DFT results

* c-boron nitride, Fe replacing B (Fe_B), charge +1, atom: B with 4 N at 1.54 to 1.57 Å, 2.6 Å from the defect: r2SCAN meta-GGA QTAIM atomic charge of B in the ground state 2.19 e, change in B Bader charge relative to the perfect crystal 0.00 e